DFT results

CHCHCCHO* → CHCHCCO* + H* on Cu(111) was studied in r2SCAN+rVV10//rev-vdW-DF2 (remark: not checked against measurements), where its reaction energy (each species adsorbed separately) equals 0.37 eV.
Si–O bond cleavage in Si(OH)3-OSi(OH)3 (a cluster model of SiO2) by HF2⁻ in aqueous solution (associative pathway, 4 additional explicit waters, etchant concentration 1 mol/L) was studied in r2SCAN-D4/SMD//B3LYP-D4 (remark: this method missed its lab check), where its Gibbs energy of the reactant complex relative to the separated reactants (25 °C) equals -19.4 kJ/mol, its Gibbs energy of the first transition state relative to the separated reactants (Si-F forms, 25 °C) equals 24.5 kJ/mol, its Gibbs energy of the intermediate relative to the separated reactants (adduct, 25 °C) equals 4.2 kJ/mol, its Gibbs energy of the second transition state relative to the separated reactants (Si-O breaks and H transfer, 25 °C) equals 15.9 kJ/mol and its Gibbs energy of the product complex relative to the separated reactants (25 °C) equals -22.8 kJ/mol.